| Crystal | System | Functional | Remark | Result |
|---|---|---|---|---|
| wurtzite-structure GaN containing 16.7 at.% lithium and 16.7 at.% niobium relative to total cations | fully relaxed, single Ga32Li8Nb8N48 SQS | r2SCAN meta-GGA | not checked against measurements | a 3.263 Å; lattice constant c 5.147 Å |
| polar orthorhombic (Pca21) Hf0.5Zr0.5O2 with Gd on 6.25% of the cation sites, Ce on 3.12% of the cation sites and compensating vacancies on 1.56% of the O sites | stress-free, one quasi-random Zr15Hf14Gd2CeO63 cell | DFT-LDA | not checked against measurements | a 5.216 Å; cell length b 5.031 Å; lattice constant c 5.059 Å |
| wurtzite GaN doped with 16.7% Y on the cation sites | (0001) growth plane, -1% biaxial strain, disorder represented by a single quasi-random Ga40Y8N48 supercell | r2SCAN+rVV10 | not checked against measurements | a 3.252 Å; lattice constant c 5.289 Å |
| polar o-ZrO2 with 6.25% of the cations replaced by In and 1.56% of the O sites left vacant as compensation | (001) growth plane, 0% biaxial strain, disorder represented by a single quasi-random Zr30In2O63 supercell | r2SCAN meta-GGA | not checked against measurements | a 5.285 Å; cell length b 5.080 Å; lattice constant c 5.114 Å |